Computed values

* (110) CuIn4 surface in No. 68, 5.5 Å thick layer: r²SCAN+rVV10 (remark: doubtful: it includes the strain energy of another functional's geometry) surface energy σ 0.7 J/m2